Simulation summary

HISS run on baddeleyite-type hafnium oxide, Vac_O center, O site with Hf coordination number 4 and average bond distance 2.20 Å, supercell moment 1 μB for charge +1, 0 μB for charge 0, metastable atomic arrangement for charge +1 (remark: such values missed their lab check) finished: Eem^vert (e⁻ capture, initial q = +1) = 1.20 eV, vertical absorption energy for exciting an electron from the defect at charge 0 to the conduction band = 3.33 eV